{"formula": "intermediate in the aqueous cleavage of the Si-C bond of Si(OH)2F-CH3 (a cluster model of a low-k organosilicate) by H3PO4", "case": "3 further explicit waters, etchant at 1 mol/L, associative path; at this point: adduct", "xc": "B3LYP-D4/C-PCM", "Si-C distance (bond to the leaving group) [Å]": 1.859}
{"formula": "aqueous SiF3-CH=CH2", "case": "before the bond indicated by the dash is attacked", "xc": "B3LYP-D4/C-PCM", "Si-C distance (bond to the leaving group) [Å]": 1.812}